Computed values

| formula | system | method | remark | result |
|---|---|---|---|---|
| H interstitial in amorphous In-Ga-Zn-O (In:Ga:Zn = 1:2:1) | model 8 (171 atoms/cell), Fermi level at E_C, reservoir ½H2 | r²SCAN | a learned potential made the glass; the activation energy is too high, to judge by measurements | sum of the lowest formation energy and the long-range migration barrier, charge +1 0.45 eV |
| interstitial H in non-crystalline In-Zn oxide of metal ratio In:Zn = 1:1 | model 6 (162 atoms/cell), Fermi level at E_C, reservoir ½H2 | HISS | a learned potential made the glass; the activation energy is too high, to judge by measurements; the highest saddle's energy is only estimated | sum of the lowest formation energy and the long-range migration barrier, charge +1 0.31 eV |
| H at an interstitial site in low-density amorphous InGaZnO4, ρ = 5.53 g cm⁻³ | model 3 (168 atoms/cell), Fermi level at E_C, reservoir ½H2 | HISS | a learned potential made the glass; the activation energy is too high, to judge by measurements; the highest saddle's energy is only estimated | sum of the lowest formation energy and the long-range migration barrier, charge +1 0.77 eV |
| interstitial H in amorphous In-Ga-Zn oxide (In:Ga:Zn = 1:1:2) | 162-atom sample no. 4, Fermi level at the conduction band minimum, against ½H2 | HSE | a learned potential made the glass; the activation energy is too high, to judge by measurements | sum of the lowest formation energy and the long-range migration barrier, charge +1 0.27 eV |
| interstitial H in non-crystalline In-Ga oxide of metal ratio In:Ga = 2:1 | model 5 (180 atoms/cell), Fermi level at E_C, reservoir ½H2 | HSE | a learned potential made the glass; the activation energy is too high, to judge by measurements | sum of the lowest formation energy and the long-range migration barrier, charge +1 0.00 eV |
| H interstitial in amorphous In-Ga-Zn-O (In:Ga:Zn = 5:1:3) | model 4 (168 atoms/cell), Fermi level at E_C, reservoir ½H2 | HSE | a learned potential made the glass; the activation energy is too high, to judge by measurements | sum of the lowest formation energy and the long-range migration barrier, charge +1 0.10 eV |
| an O vacancy in amorphous In-Ga-Zn oxide (In:Ga:Zn = 1:4:1) | 174-atom sample no. 1, Fermi level at the conduction band minimum, against ½O2 | r²SCAN | a learned potential made the glass; not checked against measurements; corrected for the glass's own relaxation; a lower path may be missing | sum of the lowest formation energy and the long-range migration barrier, charge +2 3.99 eV |
| oxygen vacancy in amorphous In–Ga–Zn–O (In:Ga:Zn = 2:1:2) | averaged across samples, E_F at the CBM, relative to half the O2 energy | HSE06 (relaxed in HSE06) | a learned potential made the glass; not checked against measurements | sum of the lowest formation energy and the long-range migration barrier, charge +2 3.21 eV |
| an O vacancy in amorphous In-Ga-Zn oxide (In:Ga:Zn = 4:2:3) | mean over samples, Fermi level at the conduction band minimum, against ½O2 | HSE | a learned potential made the glass; not checked against measurements | sum of the lowest formation energy and the long-range migration barrier, charge +2 3.30 eV |
| H interstitial in amorphous In-Ga-Zn-O (In:Ga:Zn = 3:2:1) | model 4 (174 atoms/cell), Fermi level at E_C, reservoir ½H2 | HISS | a learned potential made the glass; the activation energy is too high, to judge by measurements | sum of the lowest formation energy and the long-range migration barrier, charge +1 0.50 eV |
| oxygen vacancy in amorphous In–Ga–Zn–O (In:Ga:Zn = 10:1:1) | model 5 (177 atoms/cell), Fermi level at E_C, reservoir ½O2 | HSE06 (relaxed in HSE06) | a learned potential made the glass; not checked against measurements | sum of the lowest formation energy and the long-range migration barrier, charge +2 2.42 eV |
| interstitial H in amorphous Ga-Zn oxide (Ga:Zn = 1:2) | 156-atom sample no. 4, Fermi level at the conduction band minimum, against ½H2 | DD-PBE0 | a learned potential made the glass; the activation energy is too high, to judge by measurements | sum of the lowest formation energy and the long-range migration barrier, charge +1 1.21 eV |